InGa7N8 (Cm, No. 8), holes by r2SCAN + spin-orbit coupling → absolute Seebeck coefficient S(T = 600 K) at doping level N = 1e+18 cm⁻³ 719 μV K⁻¹, absolute Seebeck coefficient S(T = 600 K) at doping level N = 1e+19 cm⁻³ 521 μV K⁻¹, absolute Seebeck coefficient S(T = 600 K) at doping level N = 1e+20 cm⁻³ 326 μV K⁻¹, absolute Seebeck coefficient S(T = 600 K) at doping level N = 1e+21 cm⁻³ 148 μV K⁻¹
RbScO2 (R-3m, No. 166), holes by HSE06 + spin-orbit coupling → absolute Seebeck coefficient S(T = 600 K) at doping level N = 1e+18 cm⁻³ 839 μV K⁻¹, absolute Seebeck coefficient S(T = 600 K) at doping level N = 1e+19 cm⁻³ 641 μV K⁻¹, absolute Seebeck coefficient S(T = 600 K) at doping level N = 1e+20 cm⁻³ 443 μV K⁻¹, absolute Seebeck coefficient S(T = 600 K) at doping level N = 1e+21 cm⁻³ 247 μV K⁻¹
calcium hydrogen difluoride (Fddd, No. 70), electron carriers by r2SCAN + spin-orbit coupling → absolute Seebeck coefficient S(T = 600 K) at doping level N = 1e+18 cm⁻³ -513 μV K⁻¹, absolute Seebeck coefficient S(T = 600 K) at doping level N = 1e+19 cm⁻³ -317 μV K⁻¹, absolute Seebeck coefficient S(T = 600 K) at doping level N = 1e+20 cm⁻³ -138 μV K⁻¹
La3YO6 (R-3), electrons by r2SCAN + spin-orbit coupling → absolute Seebeck coefficient S(T = 600 K) at doping level N = 1e+18 cm⁻³ -521 μV K⁻¹, absolute Seebeck coefficient S(T = 600 K) at doping level N = 1e+19 cm⁻³ -325 μV K⁻¹, absolute Seebeck coefficient S(T = 600 K) at doping level N = 1e+20 cm⁻³ -146 μV K⁻¹, absolute Seebeck coefficient S(T = 600 K) at doping level N = 1e+21 cm⁻³ -31 μV K⁻¹
RbSn2Br5 (I4/mcm), holes by r2SCAN + spin-orbit coupling → absolute Seebeck coefficient S(T = 600 K) at doping level N = 1e+18 cm⁻³ 750 μV K⁻¹, absolute Seebeck coefficient S(T = 600 K) at doping level N = 1e+19 cm⁻³ 552 μV K⁻¹, absolute Seebeck coefficient S(T = 600 K) at doping level N = 1e+20 cm⁻³ 354 μV K⁻¹, absolute Seebeck coefficient S(T = 600 K) at doping level N = 1e+21 cm⁻³ 160 μV K⁻¹
La6BO6N3 (Cmcm, No. 63), holes by HSE06 + spin-orbit coupling → absolute Seebeck coefficient S(T = 600 K) at doping level N = 1e+18 cm⁻³ 711 μV K⁻¹, absolute Seebeck coefficient S(T = 600 K) at doping level N = 1e+19 cm⁻³ 512 μV K⁻¹, absolute Seebeck coefficient S(T = 600 K) at doping level N = 1e+20 cm⁻³ 313 μV K⁻¹, absolute Seebeck coefficient S(T = 600 K) at doping level N = 1e+21 cm⁻³ 103 μV K⁻¹
Sc2Ir5SiB2 (P4/mbm, No. 127), holes by r2SCAN + spin-orbit coupling (remark: The undoped crystal's own electrons and holes change the coefficient by 10 μV/K or more up to 10²¹ per cm³ at 300 K, up to 10²¹ at 600 K and up to 10²¹ at 900 K, and the second set's often at heavier doping and lower temperature too. Those values, of which some even have their sign reversed, hang on the overlap, and on giving electrons and holes the same relaxation time. r2SCAN can close a real gap. HSE06 gives these bands no gap) → absolute Seebeck coefficient S(T = 600 K) at doping level N = 1e+18 cm⁻³ -38 μV K⁻¹, absolute Seebeck coefficient S(T = 600 K) at doping level N = 1e+19 cm⁻³ -38 μV K⁻¹, absolute Seebeck coefficient S(T = 600 K) at doping level N = 1e+20 cm⁻³ -39 μV K⁻¹, absolute Seebeck coefficient S(T = 600 K) at doping level N = 1e+21 cm⁻³ -49 μV K⁻¹
barium hexatitanate (P-1, No. 2), holes by r2SCAN + spin-orbit coupling → absolute Seebeck coefficient S(T = 600 K) at doping level N = 1e+18 cm⁻³ 760 μV K⁻¹, absolute Seebeck coefficient S(T = 600 K) at doping level N = 1e+19 cm⁻³ 561 μV K⁻¹, absolute Seebeck coefficient S(T = 600 K) at doping level N = 1e+20 cm⁻³ 364 μV K⁻¹, absolute Seebeck coefficient S(T = 600 K) at doping level N = 1e+21 cm⁻³ 180 μV K⁻¹